monoclinic Ge2BiSbTe5(010) slab [#8], film thickness 9.1 Å
functional: PBEsol
work function: 4.6 eV

monoclinic Hf2SSe2Te [#6], 2D form, 2 ML
functional: LDA
remark: doubtful: the gap is so narrow that the bands may be crossed or inverted
calculated smallest direct gap: 0.152 eV

GaSe [P-6m2], sheet, 1 layer
functional: PBE+D3(BJ)
cleavage energy: 0.3 J/m²

Na4RuPtSb4 [P-1], neutral Sb vacancy, 30-atom cell, from the pure elements
functional: PBE
formation energy: 1.3 eV

trigonal Ga3PAs2(11-20) slab [#156], film thickness 5.9 Å
functional: PBE
surface energy: 0.6 J/m²

monoclinic CdNiCl4 [#12]
functional: r²SCAN+rVV10
largest spin moment on one atom: 1.622 μB

Mg6CdZnO8 [P4/mmm], neutral Cd-on-Mg antisite (site 1 of 3), 32-atom cell
functional: PBE
mean outward shift of the defect site's first shell of neighbours: 0.118 Å
largest shift of a host atom: 0.137 Å

hexagonal HfMoN2 [#187]
functional: PET-OMAD-S (machine-learned potential)
remark: without LO-TO splitting
highest zone-center phonon: 567 cm⁻¹

monoclinic In2AlPAs2(010) slab [#8], film thickness 8.4 Å
functional: LDA
ionization energy: 5.3 eV

rhombohedral Pb2CGe [#160]
functional: PET-MAD-S 1.6 (machine-learned potential)
lowest optical phonon at the zone centre (negative if imaginary): 41.42 cm⁻¹

BaSrCoNiO5 [Pmmm]
functional: SevenNet-0 (machine-learned potential)
volume: 13 Å³ per atom

cubic NiO(001) slab [#225], film thickness 4.2 Å
functional: MACE-MPA-0 (machine-learned potential)
remark: not the ground state
surface energy: 1.5 J/m²

rhombohedral Sc2O3(0001) slab [#167], film thickness 7.2 Å
functional: HSE06
ionization energy: 9.4 eV

triclinic Cd8Zn4Se5S3Te4 [#1], gold atom occupying a cadmium lattice site (site 5 of 8), with 6.25% gold
functional: PBEsol
calculated widest gap near the Fermi level: 0.483 eV
calculated gap between filled and empty levels: 0.000 eV

rhombohedral CuCdHf2O6 [#146]
functional: r²SCAN+rVV10
remark: doubtful
density of states within about 0.4 eV of the Fermi level: 0.260 states/eV per atom
spin polarisation near the Fermi level: -99.93 %

orthorhombic MnFe2(001) slab [#69], film thickness 12.1 Å
functional: PBE
mean distance to the nearest neighbour: 2.419 Å
distance between the film's outermost nuclei: 9.955 Å
shortest distance between two atoms: 2.411 Å